DFT results

## LiNbO3-type ZnGeO3 (R3c)
HSE06 results
cell volume per atom: 9 Å^3/atom

## Y3CuGeSe7 (P63)
r2SCAN+rVV10 results
cell volume per atom: 23 Å^3/atom

## ZrCuSn₂ (#129)
r2SCAN results
cell volume per atom: 20 Å^3/atom

## Cd₃ZnTe₄ (#215)
r2SCAN+rVV10 results
cell volume per atom: 33 Å^3/atom